Calculated properties

cristobalite-type BPO₄ (I-4), element: B, hole: whole / r2SCAN, with a whole hole / B K-edge energy at the first inflection point (full core hole) 197.5 eV / position of the first B K-edge XANES peak (full core hole) 197.8 eV / absorption cross-section at the first B K-edge peak with a full core hole 25.793 Mb / B K-edge XANES main peak position with a full core hole 197.8 eV
B6 K1 (Pm-3m), element: B, hole: whole / r2SCAN, with a whole hole / B K-edge energy at the first inflection point (full core hole) 185.9 eV / position of the first B K-edge XANES peak (full core hole) 186.5 eV / absorption cross-section at the first B K-edge peak with a full core hole 0.566 Mb / B K-edge XANES main peak position with a full core hole 194.4 eV